DFT-HSE06 run on BaPt2GeBi (space group P21/m), (100) surface, 4.8 Å film (remark: doubtful: it includes the strain energy of another functional's geometry) finished: specific surface energy = 0.58 J m⁻²
r2SCAN+SOC run on (100) SbScSr surface (space group #129), 4.5 Å slab (remark: doubtful: it includes the strain energy of another functional's geometry) finished: specific surface energy = 0.78 J m⁻²
r2SCAN+D3(BJ) run on (110) Ir₅MgW₄ surface (space group #123), 5.9 Å slab (remark: doubtful: it includes the strain energy of another functional's geometry) finished: specific surface energy = 3.75 J m⁻²
DFT-PBEsol run on CaScSe2 (space group R-3m), (11-20) surface, 3.9 Å film finished: specific surface energy = 0.82 J m⁻²